Simulation summary

Q: What does GGA-PBEsol give for Pt6Ta2Si [P-6]?
A: The crystal density is 18.76 g/cc, the average nearest-neighbor distance is 2.619 Å, the length of lattice vector a is 7.515 Å, the lattice parameter c is 2.824 Å and the average distance from Ta to its 3 nearest neighbors is 2.708 Å.

Q: What does GGA-PBEsol give for Li2CuAuO2 [Fmmm]?
A: The crystal density is 7.009 g/cc, the average nearest-neighbor distance is 1.914 Å, the length of lattice vector a is 3.864 Å, the length of lattice vector b is 11.93 Å, the lattice parameter c is 12.60 Å and the average distance from Cu to its 2 nearest neighbors is 1.840 Å.

Q: What does GGA-PBE give for ordered Al0.5Ga0.5H3 [Imma]?
A: The crystal density is 1.753 g/cc, the average nearest-neighbor distance is 1.738 Å, the length of lattice vector a is 6.477 Å, the length of lattice vector b is 6.522 Å, the lattice parameter c is 9.214 Å and the average distance from Al to its 6 nearest neighbors is 1.736 Å.

Q: What does GGA-PBE give for Rb2HfI3Cl3 [Fmm2]?
A: The crystal density is 3.875 g/cc, the average nearest-neighbor distance is 2.916 Å, the length of lattice vector a is 10.73 Å, the length of lattice vector b is 11.62 Å, the lattice parameter c is 11.50 Å and the average Cl nearest-neighbor distance is 2.428 Å.

Q: What does GGA-PBEsol give for YScInN3 [Pmmm]?
A: The crystal density is 6.315 g/cc, the average nearest-neighbor distance is 2.296 Å, the length of lattice vector a is 3.298 Å, the length of lattice vector b is 4.720 Å, the lattice parameter c is 9.822 Å and the average distance from Sc to its 6 nearest neighbors is 2.312 Å.

Q: What does GGA-PBEsol give for Li3TlTe2Se [P4/mmm]?
A: The crystal density is 4.762 g/cc, the average nearest-neighbor distance is 2.843 Å, the length of lattice vector a is 5.873 Å, the lattice parameter c is 5.655 Å, the average distance from Te to its 6 nearest neighbors is 2.900 Å and the average distance from Se to its 6 nearest neighbors is 2.900 Å.

Task: estimate the GGA-PBE result for Ta2WPtSi3Ge [Pm].
Answer: crystal density 11.98 g/cc, average nearest-neighbor distance 2.522 Å, length of lattice vector a 4.808 Å, length of lattice vector b 4.179 Å, lattice parameter c 6.269 Å and β angle of the conventional unit cell 99.05 degrees

Task: estimate the GGA-PBEsol result for In4AlGaP4As2 [C222].
Answer: crystal density 4.702 g/cc, average nearest-neighbor distance 2.483 Å, length of lattice vector a 5.794 Å, length of lattice vector b 17.46 Å, lattice parameter c 5.794 Å and average distance from Ga to its 4 nearest neighbors 2.405 Å

Task: estimate the r²SCAN result for Cd4S2TeSe [Pm].
Answer: crystal density 5.245 g/cc, average nearest-neighbor distance 2.599 Å, length of lattice vector a 6.076 Å, length of lattice vector b 4.327 Å, lattice parameter c 8.674 Å and β angle of the conventional unit cell 90.03 degrees

Q: What does GGA-PBEsol give for Al6N3AsP2 [P31m]?
A: The crystal density is 3.079 g/cc, the average nearest-neighbor distance is 2.037 Å, the length of lattice vector a is 6.035 Å, the lattice parameter c is 5.827 Å, the average distance from P to its 4 nearest neighbors is 2.282 Å and the average distance from As to its 4 nearest neighbors is 2.356 Å.

Q: What does GGA-PBE give for InAl2GaO6 [R3]?
A: The crystal density is 5.492 g/cc, the average nearest-neighbor distance is 1.939 Å, the length of lattice vector a is 5.081 Å, the lattice parameter c is 13.57 Å, the average distance from Al to its 6 nearest neighbors is 1.961 Å and the average distance from Ga to its 6 nearest neighbors is 2.034 Å.

Task: estimate the GGA-PBEsol result for TaNb2C3 [R32].
Answer: crystal density 9.836 g/cc, average nearest-neighbor distance 2.253 Å, length of lattice vector a 5.240 Å, lattice parameter c 8.579 Å, average distance from Nb to its 6 nearest neighbors 2.259 Å and average distance from Ta to its 6 nearest neighbors 2.254 Å

Q: What does GGA-PBEsol give for HfWN2 [P-6]?
A: The crystal density is 14.36 g/cc, the average nearest-neighbor distance is 2.106 Å, the length of lattice vector a is 5.183 Å, the lattice parameter c is 5.821 Å and the average distance from Hf to its 3 nearest neighbors is 2.123 Å.

Q: What does GGA-PBE give for Al4CoRu3 [Im-3m]?
A: The crystal density is 7.422 g/cc, the average nearest-neighbor distance is 2.575 Å, the length of lattice vector a is 5.947 Å, the average distance from Ru to its 8 nearest neighbors is 2.575 Å and the average distance from Co to its 8 nearest neighbors is 2.575 Å.

Task: estimate the GGA-PBEsol result for Cd2Mg8S8TeSe [Pm].
Answer: crystal density 3.018 g/cc, average nearest-neighbor distance 2.473 Å, length of lattice vector a 7.083 Å, length of lattice vector b 4.100 Å, lattice parameter c 16.89 Å and β angle of the conventional unit cell 98.04 degrees

Q: What does r²SCAN give for K2PbP3 [R-3m]?
A: The crystal density is 4.351 g/cc, the average nearest-neighbor distance is 3.081 Å, the length of lattice vector a is 5.826 Å, the lattice parameter c is 14.73 Å, the average distance from Pb to its 6 nearest neighbors is 2.976 Å and the average distance from P to its 6 nearest neighbors is 2.934 Å.

Task: estimate the GGA-PBEsol result for ordered Sr0.25Ca0.75Se [Pm-3m].
Answer: crystal density 4.089 g/cc, average nearest-neighbor distance 2.984 Å, length of lattice vector a 5.969 Å, average distance from Sr to its 6 nearest neighbors 2.984 Å and average distance from Ca to its 6 nearest neighbors 2.984 Å

Q: What does GGA-PBEsol give for BaSr2Pt3Sb3 [R32]?
A: The crystal density is 8.600 g/cc, the average nearest-neighbor distance is 2.892 Å, the length of lattice vector a is 7.829 Å, the lattice parameter c is 13.79 Å, the average distance from Ba to its 12 nearest neighbors is 3.479 Å and the average distance from Sr to its 12 nearest neighbors is 3.476 Å.

Q: What does GGA-PBEsol give for Ni12Al2BiSb [Fmm2]?
A: The crystal density is 9.486 g/cc, the average nearest-neighbor distance is 2.497 Å, the length of lattice vector a is 8.293 Å, the length of lattice vector b is 10.41 Å, the lattice parameter c is 8.833 Å and the average distance from Bi to its 12 nearest neighbors is 2.618 Å.

Task: estimate the GGA-PBE result for MgCdS2 [P4/mmm].
Answer: crystal density 4.267 g/cc, average nearest-neighbor distance 2.693 Å, average distance from Cd to its 6 nearest neighbors 2.693 Å and average distance from Mg to its 6 nearest neighbors 2.693 Å

Q: What does GGA-PBEsol give for Cs4SnTeS3 [R3m]?
A: The crystal density is 4.026 g/cc, the average nearest-neighbor distance is 2.966 Å, the length of lattice vector a is 9.888 Å, the lattice parameter c is 12.77 Å, the average S nearest-neighbor distance is 2.408 Å and the average Te nearest-neighbor distance is 2.792 Å.

Q: What does r²SCAN give for ScGaO3 [R32]?
A: The crystal density is 5.022 g/cc, the average nearest-neighbor distance is 2.000 Å, the length of lattice vector a is 5.166 Å, the lattice parameter c is 13.96 Å and the average distance from Ga to its 6 nearest neighbors is 2.027 Å.

Q: What does PBE+D3(BJ) give for WHf2MoS5Se3 [Pm]?
A: The crystal density is 7.101 g/cc, the average nearest-neighbor distance is 2.483 Å, the length of lattice vector a is 5.897 Å, the length of lattice vector b is 3.340 Å, the lattice parameter c is 12.28 Å and the β angle of the conventional unit cell is 91.14 degrees.

Task: estimate the GGA-PBEsol result for NaY2CuS4 [Cmcm].
Answer: crystal density 3.900 g/cc, average nearest-neighbor distance 2.530 Å, length of lattice vector a 3.854 Å, length of lattice vector b 12.88 Å, lattice parameter c 13.47 Å and average distance from Na to its 6 nearest neighbors 2.997 Å

Task: estimate the GGA-PBEsol result for YFeNi2Pt2 [Amm2].
Answer: crystal density 11.94 g/cc, average nearest-neighbor distance 2.506 Å, length of lattice vector a 4.005 Å, length of lattice vector b 5.325 Å, lattice parameter c 8.509 Å and average distance from Ni to its 6 nearest neighbors 2.449 Å

Task: estimate the GGA-PBE result for SnC3Si12 [P3m1].
Answer: crystal density 2.972 g/cc, average nearest-neighbor distance 2.114 Å, length of lattice vector a 7.266 Å, lattice parameter c 6.010 Å, average distance from Sn to its 4 nearest neighbors 2.535 Å and average distance from C to its 4 nearest neighbors 2.046 Å

Q: What does GGA-PBE give for calcium magnesium oxide (CaMgO2) [P4/mmm]?
A: The crystal density is 3.309 g/cc, the average nearest-neighbor distance is 2.293 Å, the average distance from Ca to its 6 nearest neighbors is 2.295 Å and the average distance from Mg to its 6 nearest neighbors is 2.295 Å.

Q: What does GGA-PBE give for Ca2TiNbO6 [P4/mmm]?
A: The crystal density is 4.240 g/cc, the average nearest-neighbor distance is 2.111 Å, the length of lattice vector a is 3.958 Å, the lattice parameter c is 7.924 Å and the average distance from Ca to its 12 nearest neighbors is 2.804 Å.

Task: estimate the GGA-PBEsol result for ZrSn2GeSi2N8 [Pm].
Answer: crystal density 4.988 g/cc, average nearest-neighbor distance 1.847 Å, length of lattice vector a 8.140 Å, length of lattice vector b 3.175 Å, lattice parameter c 8.344 Å and β angle of the conventional unit cell 118.5 degrees

Q: What does GGA-PBE give for Ta2NbB2 [P4/mbm]?
A: The crystal density is 12.45 g/cc, the average nearest-neighbor distance is 2.240 Å, the length of lattice vector a is 6.211 Å, the lattice parameter c is 3.293 Å, the average distance from Nb to its 6 nearest neighbors is 2.626 Å and the average distance from Ta to its 6 nearest neighbors is 2.474 Å.

Task: estimate the GGA-PBEsol result for Hf2Zr2Nb2C3N3 [Pm].
Answer: crystal density 9.604 g/cc, average nearest-neighbor distance 2.234 Å, length of lattice vector a 5.565 Å, length of lattice vector b 3.202 Å, lattice parameter c 7.794 Å and β angle of the conventional unit cell 90.03 degrees

Task: estimate the GGA-PBEsol result for ordered AlAs0.75P0.25 [P-43m].
Answer: crystal density 3.389 g/cc, average nearest-neighbor distance 2.415 Å, length of lattice vector a 5.627 Å, average distance from P to its 4 nearest neighbors 2.393 Å and average distance from As to its 4 nearest neighbors 2.451 Å